free-standing wz-GaN(101̄0) (bulk space group P6_3mc, thickness of 6 cation layers), 2×1 cell, bare, doped with 1 Al for Ga per 33 Å² cell, dopants in the outermost cation layer | r2SCAN+rVV10 (remark: not checked against measurements; the k-mesh can miss a band edge) | ionization potential (IP) at the face nearest the dopants 5.84 eV | E_vac − E_VBM at the far surface 5.93 eV | electron affinity (E_vac − E_C), near-dopant face 3.82 eV | EA (far face) 3.92 eV | calculated VBM–CBM gap (counting any surface states) 2.01 eV
N adatoms on Al/Cu-terminated η2-CuAl(001), axes b < c < a, 1.23 nm² cell | RPBE//rev-vdW-DF2 (remark: not checked against measurements) | E_f per adsorbate at 0.8 nm⁻² (average, referenced to N₂(g)) -0.03 eV